Relaxed structures from a DFT study of these cases:
- the reaction Y* + CH3SH(g) → Y(SCH3)* + H* (on O) at a top Y atom (originally bonded to 5 O) on bare bixbyite Y2O3(111)
- a top Y atom (originally bonded to 5 O) carrying 1 SCH3 (the surface has 1 H on its O atoms) on bare bixbyite Y2O3(111)

They can include metastable forms and reference structures, such as a clean host or a free molecule. Learned potentials proposed many of the starting structures, and made any amorphous part.

A slab (CH4O72SY48), relaxed in r2SCAN+rVV10 with the first 40 atoms held:
126
Lattice="14.9658 0 0 -7.4829 12.9608 0 0 0 27.5" pbc="T T F"
O -0.028 6.558 6
O -1.793 9.699 6
O 1.81 9.658 6
O 3.585 6.307 6.317
O -3.818 6.697 6.316
O 0.222 12.912 6.317
O 9.199 3.11 6.449
O 7.665 6.412 6.45
O 10.955 0.029 6.457
O 5.573 3.434 6.451
O 2.027 3.454 6.459
O 9.457 9.473 6.458
Y -0.003 8.639 6.75
Y 7.278 2.026 6.811
Y 9.565 5.29 6.811
Y 5.596 5.64 6.811
Y -1.866 5.791 6.893
Y 3.394 8.45 6.894
Y -1.538 11.675 6.894
Y 11.103 2.109 7.04
Y 3.754 2.286 7.041
Y 1.62 5.534 7.039
Y 7.582 8.562 7.041
Y -3.504 8.785 7.039
Y 1.873 11.597 7.039
Y 0.318 2.337 7.259
Y -5.621 11.512 7.259
Y 5.294 12.068 7.259
O 1.976 0.774 7.368
O 13.301 1.325 7.368
O 7.161 10.857 7.368
O 5.379 0.816 7.641
O 11.563 4.25 7.64
O 5.496 7.889 7.642
O -0.355 4.382 7.806
O 3.86 10.463 7.805
O -3.515 11.071 7.805
O -1.696 7.598 8.076
O 1.743 7.694 8.076
O -0.058 10.624 8.076
O 7.568 2.278 8.986
O 5.685 5.26 8.968
O 9.204 5.389 8.992
O 10.985 1.918 9.231
O 3.628 2.49 9.205
O 7.815 8.559 9.214
O 2.022 5.107 9.348
O 0.276 2.1 9.433
O -4.056 8.655 9.363
O -5.815 11.679 9.426
O 2.022 12.117 9.372
O 5.502 12.157 9.457
Y 2.131 0.878 9.815
Y 5.578 1.333 9.808
Y 13.124 1.409 9.83
Y 11.014 4.227 9.844
Y 5.851 7.456 9.798
Y 7.2 10.651 9.873
Y 0.015 4.302 10.002
Y 7.474 4.324 10.022
Y -3.73 10.801 10.007
Y 3.732 10.784 10.021
Y 9.1 1.145 10.197
Y 3.963 4.473 10.204
Y 1.839 7.221 10.185
Y -2.112 7.762 10.198
Y 0.24 10.879 10.242
Y 9.395 7.284 10.255
O -0.238 6.465 10.549
O 1.961 9.433 10.614
O -1.741 9.961 10.642
O 4.022 0.034 10.67
O -2.025 3.521 10.696
O 5.448 9.449 10.69
O 7.133 0.039 10.817
O 3.967 6.722 10.811
O 11.346 6.218 10.877
O 5.757 3.23 11.065
O 9.277 3.401 11.133
O 7.341 6.331 11.075
O 13.263 0.99 11.982
O 1.643 1.095 11.975
O 7.556 10.942 11.989
O -4.091 10.645 12.135
O 3.638 11.128 12.241
O 0.306 4.154 12.259
O 9.474 0.708 12.387
O 3.373 4.36 12.37
O 9.427 7.651 12.407
O -1.729 7.845 12.469
Y -0.27 6.275 12.741
O 1.691 7.29 12.668
O 0.31 10.713 12.736
Y 2.176 9.527 12.788
Y -1.74 3.21 12.939
Y 3.827 6.526 12.98
Y -2.13 9.989 12.977
Y 5.649 9.999 12.996
Y -4.001 12.824 12.968
Y -0.152 12.911 12.991
Y 11.618 0.156 13.126
Y 1.924 2.877 13.119
Y 9.342 2.769 13.194
Y 5.417 3.332 13.229
Y 7.51 6.762 13.245
Y -3.576 6.875 13.22
Y 7.53 12.801 13.16
Y -5.635 9.774 13.445
O 7.277 2.141 13.602
O -2.027 5.262 13.603
O 5.702 5.51 13.618
O 4.04 8.588 13.554
O -2.042 12.122 13.576
O 3.804 1.968 13.74
O 11.384 2.285 13.766
O 7.267 8.747 13.824
O 5.707 11.954 14.041
O -3.691 8.854 14.147
O -5.674 11.931 14.068
O -0.007 2.105 14.246
S 9.421 5.26 14.559
H -0.168 1.983 15.186
H 10.462 4.032 16.339
C 9.577 4.663 16.274
H 8.69 4.096 16.552
H 9.685 5.516 16.939

A slab (CH4O72SY48), relaxed in r2SCAN+rVV10 with the first 40 atoms held:
126
Lattice="14.9658 0 0 -7.4829 12.9608 0 0 0 27.5" pbc="T T F"
O -0.028 6.558 6
O -1.793 9.699 6
O 1.81 9.658 6
O 3.585 6.307 6.317
O -3.818 6.697 6.316
O 0.222 12.912 6.317
O 9.199 3.11 6.449
O 7.665 6.412 6.45
O 10.955 0.029 6.457
O 5.573 3.434 6.451
O 2.027 3.454 6.459
O 9.457 9.473 6.458
Y -0.003 8.639 6.75
Y 7.278 2.026 6.811
Y 9.565 5.29 6.811
Y 5.596 5.64 6.811
Y -1.866 5.791 6.893
Y 3.394 8.45 6.894
Y -1.538 11.675 6.894
Y 11.103 2.109 7.04
Y 3.754 2.286 7.041
Y 1.62 5.534 7.039
Y 7.582 8.562 7.041
Y -3.504 8.785 7.039
Y 1.873 11.597 7.039
Y 0.318 2.337 7.259
Y -5.621 11.512 7.259
Y 5.294 12.068 7.259
O 1.976 0.774 7.368
O 13.301 1.325 7.368
O 7.161 10.857 7.368
O 5.379 0.816 7.641
O 11.563 4.25 7.64
O 5.496 7.889 7.642
O -0.355 4.382 7.806
O 3.86 10.463 7.805
O -3.515 11.071 7.805
O -1.696 7.598 8.076
O 1.743 7.694 8.076
O -0.058 10.624 8.076
O 7.53 2.299 8.98
O 5.674 5.275 8.98
O 9.203 5.405 8.981
O 11.001 1.902 9.208
O 3.634 2.486 9.217
O 7.818 8.57 9.216
O 2.035 12.128 9.342
O 0.292 2.115 9.44
O 2.007 5.132 9.354
O -4.054 8.653 9.362
O -5.804 11.651 9.437
O 5.507 12.154 9.437
Y 2.136 0.876 9.832
Y 5.588 1.317 9.819
Y 13.132 1.406 9.842
Y 11.001 4.152 9.819
Y 5.85 7.462 9.811
Y 7.17 10.668 9.834
Y -0.008 4.324 10.009
Y 7.493 4.329 10.014
Y -3.748 10.799 10.018
Y 3.737 10.81 10.021
Y 9.114 1.179 10.214
Y 3.945 4.485 10.2
Y 1.819 7.237 10.197
Y 9.382 7.298 10.235
Y -2.147 7.76 10.202
Y 0.303 10.941 10.197
O -0.296 6.533 10.596
O 1.976 9.447 10.6
O -1.69 9.948 10.596
O -2.01 3.511 10.668
O 5.442 9.464 10.676
O -3.446 12.942 10.677
O 7.165 0.06 10.844
O 11.33 6.149 10.823
O 3.958 6.745 10.817
O 5.746 3.241 11.089
O 9.264 3.366 11.079
O 7.397 6.355 11.069
O 13.229 0.926 11.96
O 1.695 1.036 11.958
O 7.548 10.958 11.958
H 7.037 2.453 12.175
O 0.355 4.265 12.222
O -3.976 10.527 12.232
O 3.624 11.129 12.243
O 9.54 0.75 12.299
O 3.376 4.396 12.387
O 9.581 7.804 12.408
O 1.66 7.318 12.67
O -1.99 7.861 12.664
O 0.319 10.705 12.671
Y -0.329 6.311 12.777
Y 2.194 9.533 12.78
Y -1.879 10.085 12.772
Y -1.603 3.103 12.968
Y 11.203 6.333 13
Y 3.836 6.572 12.989
Y 5.616 9.996 12.995
Y -3.972 12.819 13.001
O 7.184 2.281 13.128
Y 1.815 2.835 13.142
Y 0.037 12.899 13.104
Y 11.563 0.176 13.179
Y 7.686 6.593 13.236
Y 9.021 9.913 13.151
Y 9.463 2.943 13.314
Y 5.201 3.444 13.251
Y 7.482 12.944 13.28
O -1.95 12.142 13.534
O -2.023 5.182 13.569
O 9.391 5.173 13.602
O 5.715 5.554 13.627
O 4.008 8.618 13.592
O 11.451 2.346 13.69
O 7.259 8.668 13.718
O 3.749 1.96 13.782
O 0.015 2.065 14.037
O -5.681 11.893 14.028
O 5.693 11.917 14.033
S 8.709 1.034 15.431
H 2.888 12.162 15.417
H 11.109 0.796 15.788
C 10.231 0.16 15.936
H 2.704 12.876 16.997

A slab (CH4O72SY48), relaxed in r2SCAN+rVV10 with the first 40 atoms held:
126
Lattice="14.9658 0 0 -7.4829 12.9608 0 0 0 27.5" pbc="T T F"
O -0.028 6.558 6
O -1.793 9.699 6
O 1.81 9.658 6
O 3.585 6.307 6.317
O -3.818 6.697 6.316
O 0.222 12.912 6.317
O 9.199 3.11 6.449
O 7.665 6.412 6.45
O 10.955 0.029 6.457
O 5.573 3.434 6.451
O 2.027 3.454 6.459
O 9.457 9.473 6.458
Y -0.003 8.639 6.75
Y 7.278 2.026 6.811
Y 9.565 5.29 6.811
Y 5.596 5.64 6.811
Y -1.866 5.791 6.893
Y 3.394 8.45 6.894
Y -1.538 11.675 6.894
Y 11.103 2.109 7.04
Y 3.754 2.286 7.041
Y 1.62 5.534 7.039
Y 7.582 8.562 7.041
Y -3.504 8.785 7.039
Y 1.873 11.597 7.039
Y 0.318 2.337 7.259
Y -5.621 11.512 7.259
Y 5.294 12.068 7.259
O 1.976 0.774 7.368
O 13.301 1.325 7.368
O 7.161 10.857 7.368
O 5.379 0.816 7.641
O 11.563 4.25 7.64
O 5.496 7.889 7.642
O -0.355 4.382 7.806
O 3.86 10.463 7.805
O -3.515 11.071 7.805
O -1.696 7.598 8.076
O 1.743 7.694 8.076
O -0.058 10.624 8.076
O 7.573 2.278 8.988
O 5.681 5.262 8.971
O 9.211 5.384 8.996
O 10.98 1.921 9.231
O 3.63 2.492 9.204
O 7.814 8.563 9.217
O 2.018 5.116 9.346
O 0.279 2.108 9.434
O -4.05 8.642 9.36
O -5.807 11.668 9.425
O 2.02 12.12 9.375
O 5.505 12.155 9.452
Y 2.136 0.873 9.819
Y 5.577 1.336 9.806
Y 13.122 1.405 9.812
Y 5.846 7.462 9.796
Y 11.02 4.215 9.858
Y 7.208 10.663 9.905
Y 0.015 4.309 9.999
Y 7.467 4.322 10.023
Y -3.729 10.802 10.005
Y 3.737 10.79 10.019
Y 9.099 1.145 10.206
Y 3.953 4.469 10.22
Y 1.851 7.23 10.175
Y 9.385 7.284 10.233
Y -2.118 7.757 10.201
Y 0.24 10.881 10.244
O -0.233 6.493 10.562
O 1.961 9.437 10.615
O 4.041 0.02 10.651
O -2.006 3.509 10.691
O 5.447 9.455 10.693
O -1.738 9.937 10.658
O 7.135 0.039 10.818
O 3.965 6.729 10.816
O 11.34 6.211 10.921
O 5.753 3.233 11.068
O 9.278 3.405 11.144
O 7.341 6.334 11.067
O 1.671 1.055 11.949
O 13.211 0.948 11.955
O 7.562 10.943 12.021
O -4.093 10.644 12.129
O 3.625 11.134 12.236
O 0.279 4.237 12.255
O 9.46 0.712 12.406
O 3.358 4.375 12.378
O 9.401 7.697 12.379
O -1.766 7.801 12.509
Y -0.224 6.309 12.733
O 1.671 7.299 12.673
O 0.3 10.713 12.737
Y 2.179 9.544 12.788
Y -1.618 3.016 12.935
Y 3.825 6.518 12.987
Y -2.136 10.003 12.975
Y 5.649 10.015 13.003
Y -4.013 12.835 12.962
Y -0.165 12.922 12.995
Y 1.845 2.836 13.149
Y 11.592 0.143 13.15
Y 9.343 2.77 13.204
Y 5.384 3.329 13.231
Y 7.493 6.771 13.228
Y -3.677 6.975 13.217
Y 7.518 12.891 13.279
Y 9.263 9.841 13.417
O 4.028 8.59 13.548
O 7.268 2.15 13.607
O 5.702 5.517 13.625
O -2.047 12.115 13.574
O 3.789 1.963 13.732
O 11.399 2.305 13.747
O 7.251 8.744 13.838
O -2.023 5.256 13.877
O -0.013 2.063 14.02
O -3.729 8.876 14.148
O -5.665 11.941 14.085
O 5.672 11.943 14.059
S 9.419 5.274 14.594
H -2.286 4.994 14.765
C 9.118 4.992 16.373
H 8.123 4.572 16.503
H 9.862 4.297 16.757
H 9.19 5.939 16.902

A slab (CH4O72SY48), relaxed in r2SCAN+rVV10 with the first 40 atoms held:
126
Lattice="14.9658 0 0 -7.4829 12.9608 0 0 0 27.5" pbc="T T F"
O -0.028 6.558 6
O -1.793 9.699 6
O 1.81 9.658 6
O 3.585 6.307 6.317
O -3.818 6.697 6.316
O 0.222 12.912 6.317
O 9.199 3.11 6.449
O 7.665 6.412 6.45
O 10.955 0.029 6.457
O 5.573 3.434 6.451
O 2.027 3.454 6.459
O 9.457 9.473 6.458
Y -0.003 8.639 6.75
Y 7.278 2.026 6.811
Y 9.565 5.29 6.811
Y 5.596 5.64 6.811
Y -1.866 5.791 6.893
Y 3.394 8.45 6.894
Y -1.538 11.675 6.894
Y 11.103 2.109 7.04
Y 3.754 2.286 7.041
Y 1.62 5.534 7.039
Y 7.582 8.562 7.041
Y -3.504 8.785 7.039
Y 1.873 11.597 7.039
Y 0.318 2.337 7.259
Y -5.621 11.512 7.259
Y 5.294 12.068 7.259
O 1.976 0.774 7.368
O 13.301 1.325 7.368
O 7.161 10.857 7.368
O 5.379 0.816 7.641
O 11.563 4.25 7.64
O 5.496 7.889 7.642
O -0.355 4.382 7.806
O 3.86 10.463 7.805
O -3.515 11.071 7.805
O -1.696 7.598 8.076
O 1.743 7.694 8.076
O -0.058 10.624 8.076
O 7.561 2.273 8.981
O 5.659 5.274 8.971
O 9.205 5.406 8.967
O 11.003 1.916 9.219
O 3.634 2.477 9.22
O 7.819 8.568 9.207
O -4.061 8.647 9.35
O 1.996 5.138 9.366
O -5.805 11.654 9.433
O 2.046 12.141 9.368
O 5.513 12.155 9.446
O 0.27 2.103 9.457
Y 2.14 0.877 9.834
Y 5.613 1.314 9.844
Y 11.005 4.169 9.799
Y 5.843 7.45 9.803
Y 7.174 10.664 9.821
Y 13.1 1.388 9.901
Y 0 4.326 10.003
Y 7.464 4.323 9.98
Y -3.754 10.795 10.01
Y 3.732 10.769 10.001
Y 9.129 1.191 10.249
Y 3.936 4.476 10.219
Y 1.823 7.267 10.224
Y 9.373 7.298 10.218
Y -2.15 7.762 10.19
Y 0.303 10.927 10.213
O -0.295 6.532 10.612
O 1.99 9.455 10.637
O -1.722 9.935 10.558
O -2.013 3.513 10.692
O 5.466 9.446 10.658
O -3.433 12.94 10.685
O 11.328 6.149 10.818
O 3.951 6.74 10.828
O 7.225 0.076 10.907
O 7.397 6.353 11.046
O 5.754 3.241 11.05
O 9.249 3.425 11.051
O 7.547 10.977 11.948
O 1.678 1.03 11.96
O 13.042 0.993 12.087
O 0.329 4.242 12.242
O -3.981 10.544 12.231
O 3.692 11.097 12.174
O 9.61 0.967 12.413
O 3.378 4.372 12.387
O 9.58 7.826 12.383
O 0.232 10.656 12.503
O 1.633 7.34 12.725
O -2.006 7.846 12.678
Y -1.876 10.08 12.749
Y -0.334 6.321 12.783
Y -1.524 3.108 12.942
Y 2.182 9.646 12.899
Y 11.189 6.354 12.981
Y 3.818 6.538 12.998
Y 5.635 9.942 12.96
Y -3.948 12.805 13.004
Y 1.875 2.826 13.142
Y 9.026 9.934 13.141
Y 0.093 12.884 13.144
Y 9.138 3.064 13.204
Y 5.363 3.333 13.21
Y 7.656 6.621 13.213
Y 3.947 12.877 13.329
Y 7.454 12.94 13.29
O 7.24 2.179 13.583
O -2.058 5.145 13.577
O 9.347 5.229 13.608
O 5.744 5.514 13.575
O 4.015 8.603 13.571
O -1.913 12.123 13.579
O 3.795 1.931 13.74
O 7.28 8.682 13.729
O 0.033 2.074 14.046
O -5.696 11.914 14.031
O 5.707 11.838 14.052
O 2 11.764 14.343
S 11.286 2.321 14.775
H 2.018 11.722 15.303
H 12.223 4.239 15.868
C 12.008 3.219 16.183
H 12.931 2.721 16.475
H 11.305 3.214 17.013

A slab (CH4O72SY48), relaxed in r2SCAN+rVV10 with the first 40 atoms held:
126
Lattice="14.9658 0 0 -7.4829 12.9608 0 0 0 27.5" pbc="T T F"
O -0.028 6.558 6
O -1.793 9.699 6
O 1.81 9.658 6
O 3.585 6.307 6.317
O -3.818 6.697 6.316
O 0.222 12.912 6.317
O 9.199 3.11 6.449
O 7.665 6.412 6.45
O 10.955 0.029 6.457
O 5.573 3.434 6.451
O 2.027 3.454 6.459
O 9.457 9.473 6.458
Y -0.003 8.639 6.75
Y 7.278 2.026 6.811
Y 9.565 5.29 6.811
Y 5.596 5.64 6.811
Y -1.866 5.791 6.893
Y 3.394 8.45 6.894
Y -1.538 11.675 6.894
Y 11.103 2.109 7.04
Y 3.754 2.286 7.041
Y 1.62 5.534 7.039
Y 7.582 8.562 7.041
Y -3.504 8.785 7.039
Y 1.873 11.597 7.039
Y 0.318 2.337 7.259
Y -5.621 11.512 7.259
Y 5.294 12.068 7.259
O 1.976 0.774 7.368
O 13.301 1.325 7.368
O 7.161 10.857 7.368
O 5.379 0.816 7.641
O 11.563 4.25 7.64
O 5.496 7.889 7.642
O -0.355 4.382 7.806
O 3.86 10.463 7.805
O -3.515 11.071 7.805
O -1.696 7.598 8.076
O 1.743 7.694 8.076
O -0.058 10.624 8.076
O 7.564 2.283 8.985
O 5.682 5.266 8.974
O 9.213 5.4 8.999
O 10.982 1.92 9.227
O 3.63 2.485 9.21
O 7.816 8.563 9.223
O 2.021 5.117 9.344
O 0.284 2.1 9.433
O -4.054 8.643 9.366
O -5.808 11.662 9.43
O 2.022 12.128 9.365
O 5.505 12.153 9.45
Y 2.133 0.872 9.824
Y 5.572 1.335 9.808
Y 13.127 1.411 9.836
Y 11.029 4.206 9.848
Y 5.845 7.46 9.801
Y 7.196 10.663 9.881
Y 0.01 4.304 10.003
Y 7.469 4.327 10.02
Y -3.74 10.796 10.006
Y 3.734 10.794 10.017
Y 9.101 1.161 10.197
Y 3.95 4.471 10.223
Y 1.837 7.223 10.184
Y -2.112 7.766 10.191
Y 0.263 10.9 10.223
Y 9.386 7.283 10.266
O -0.255 6.491 10.549
O 1.957 9.441 10.607
O -1.721 9.962 10.633
O 4.039 -0.001 10.667
O -2.01 3.51 10.686
O 5.442 9.461 10.687
O 7.136 0.049 10.817
O 3.964 6.729 10.818
O 11.347 6.21 10.903
O 5.759 3.231 11.067
O 9.279 3.402 11.122
O 7.351 6.34 11.081
O 13.209 0.946 11.962
O 1.672 1.029 11.954
O 7.577 10.923 12.01
O 0.342 4.217 12.218
O -4.052 10.553 12.16
O 3.61 11.135 12.234
O 9.452 0.725 12.39
O 3.38 4.368 12.384
O 9.453 7.661 12.446
O -1.788 7.854 12.507
Y -0.266 6.265 12.734
O 1.675 7.307 12.662
O 0.277 10.715 12.72
Y 2.167 9.53 12.782
Y -2.018 10.04 12.895
Y -1.647 3.127 13.005
Y 3.81 6.519 12.988
Y 5.613 10.019 12.989
Y -4.015 12.818 12.97
Y -0.155 12.959 12.988
Y 11.59 0.161 13.143
Y 1.841 2.829 13.143
Y -3.558 6.742 13.144
Y 9.349 2.796 13.191
Y 5.376 3.333 13.228
Y 7.495 6.747 13.251
Y 9.148 9.864 13.311
Y 7.493 12.93 13.279
O 7.275 2.166 13.61
O -2.027 5.246 13.587
O 5.698 5.52 13.627
O 4.015 8.599 13.553
O -2.032 12.12 13.575
O 3.799 1.936 13.717
O 11.365 2.291 13.764
O 7.222 8.738 13.802
O -0.005 2.075 14.028
O 5.669 11.941 14.047
O -5.684 11.908 14.067
O -3.673 8.851 14.343
S 9.431 5.304 14.59
H -3.609 8.889 15.301
H 10.401 3.564 15.94
C 9.538 4.222 16.056
H 8.619 3.642 16.158
H 9.668 4.835 16.945
